DFT results

We ran HSE06 on monoclinic NaLuO₂ (sodium lutetium oxide) [C2/c] and found that its calculated minimum direct band gap is 5.60 eV.